wurtzite CdTe (10-10) (P6_3mc), 16.2 Å slab
functional: DFT-PBE
average nearest-neighbor distance: 2.828 Å
z_max − z_min of the slab's atomic positions: 14.03 Å
shortest interatomic distance: 2.743 Å

HfVSe4 (P2/m), ultrathin sheet, N = 2 layers
functional: PBE+D3(BJ)
average nearest-neighbor distance: 2.553 Å
thickness between the outermost atoms: 9.237 Å
mean layer spacing: 5.985 Å

rutile VO2 (1 0 0) (P4_2/mnm), 9.1 Å slab
functional: DFT (LDA)
average nearest-neighbor distance: 1.821 Å
z_max − z_min of the slab's atomic positions: 8.738 Å
shortest interatomic distance: 1.740 Å

ordered Ga0.4Al0.6 (0 1 0) (C2/m), 10.3 Å slab
functional: DFT-PBE
average nearest-neighbor distance: 2.801 Å
z_max − z_min of the slab's atomic positions: 8.917 Å
shortest interatomic distance: 2.726 Å

C14 HfAl2 (10-10) (P6_3/mmc), 13.5 Å slab
functional: DFT (r2SCAN)
average nearest-neighbor distance: 2.721 Å
z_max − z_min of the slab's atomic positions: 12.53 Å
shortest interatomic distance: 2.461 Å

Sc2Ge2S5 (P-3m1), sheet, 1 layer
functional: rev-vdW-DF2
average nearest-neighbor distance: 2.597 Å
thickness between the outermost atoms: 12.14 Å
length of lattice vector a: 3.763 Å

ZnS (11-20) (R3m), 3.8 Å slab
functional: DFT-PBE
average nearest-neighbor distance: 2.267 Å
z_max − z_min of the slab's atomic positions: 2.233 Å
shortest interatomic distance: 2.264 Å

TiCu2 (0 0 1) (Cmcm), 8.7 Å slab
functional: DFT (r2SCAN)
average nearest-neighbor distance: 2.548 Å
z_max − z_min of the slab's atomic positions: 6.676 Å
shortest interatomic distance: 2.535 Å